Calculated properties

We ran r2SCAN meta-GGA on a Ge dangling bond (backed by three O) near the interface of GeO2 on Ge(001) (3.7 Å into the amorphous GeO2 from interface 2, total charge 0, reaction: Ge• + H2O → Ge-OH + H) (remark: one path at one site in one model; the released atom ends up bonded, not free; not checked against measurements) and found that its energy of the transition state relative to the neutral dangling bond alone and H2O in the gas is 1.29 eV and its energy of the final state relative to the neutral dangling bond alone and H2O in the gas is -0.28 eV.
We ran r2SCAN+rVV10 on a Si dangling bond (backed by three O) near the interface of SiO2 on Si(001) (model 4) (3.3 Å into the amorphous SiO2 from interface 1, total charge 0, reaction: Si• + H2O → Si-OH + H) (remark: one path at one site in one model; the bonds that change differ from those named; a higher saddle may be missing; only one step of a longer route, starting from an intermediate; not checked against measurements) and found that its energy of the transition state relative to the neutral dangling bond alone and H2O in the gas is -0.27 eV.
When a Si dangling bond (backed by one Ge, one O and one Si) near the interface of SiO2 on Si0.5Ge0.5(001) strained to Si (0.7 Å into the Si0.5Ge0.5 from interface 2, total charge 0, reaction: Si• + H2O → Si-OH + H) is calculated with RPBE (remark: one path at one site in one model; the released atom ends up bonded, not free; the bonds that change differ from those named; only one step of a longer route, starting from an intermediate; not checked against measurements), the energy of the transition state relative to the neutral dangling bond alone and H2O in the gas is 1.24 eV and the energy of the final state relative to the neutral dangling bond alone and H2O in the gas is 0.47 eV.